{"compound": "GaAgPt2Sc4", "space_group": "R-3m", "method": "r2SCAN", "color coordinate L*": 64, "redness (a*)": 8, "b* coordinate in CIELAB colour space": 2, "C*ab": 8}
{"compound": "HfTi3Fe4", "space_group": "P4/mmm", "method": "r2SCAN", "color coordinate L*": 81, "redness (a*)": 1, "b* coordinate in CIELAB colour space": 0.00, "C*ab": 1}
{"compound": "Pt2NiV", "space_group": "Pmmn", "method": "r2SCAN", "color coordinate L*": 87, "redness (a*)": 0.00, "b* coordinate in CIELAB colour space": 0.00, "C*ab": 1}
{"compound": "Mo2NbTi", "space_group": "Fm-3m", "method": "r2SCAN", "color coordinate L*": 79, "redness (a*)": 1, "b* coordinate in CIELAB colour space": -1, "C*ab": 1}
{"compound": "Mg13Ca", "space_group": "Fm-3c", "method": "r2SCAN", "color coordinate L*": 94, "redness (a*)": 0.00, "b* coordinate in CIELAB colour space": 0.00, "C*ab": 0.00}
{"compound": "Pd5SiBi", "space_group": "P4/mmm", "method": "r2SCAN", "color coordinate L*": 81, "redness (a*)": 2, "b* coordinate in CIELAB colour space": 3, "C*ab": 3}
{"compound": "Zn17Y2", "space_group": "R-3m", "method": "r2SCAN", "color coordinate L*": 82, "redness (a*)": 1, "b* coordinate in CIELAB colour space": -6, "C*ab": 6}
{"compound": "Ca2Rh2In3", "space_group": "C2/m", "method": "r2SCAN", "color coordinate L*": 76, "redness (a*)": 4, "b* coordinate in CIELAB colour space": 3, "C*ab": 5}